DFT results

We ran r2SCAN+rVV10 on Bi2(SO4)3 (bismuth sulfate) (space group C2/c) and found that its V/N is 13.9 A^3/atom.